(100) face of β-ZrF4, top Zr atom (originally bonded to 6 F), 1.54 nm² slab cell by r2SCAN+rVV10 => atoms-in-molecules (AIM) Bader charge of Zr 2.88 e, minimum bond length of the Zr atom to the surface 2.02 Å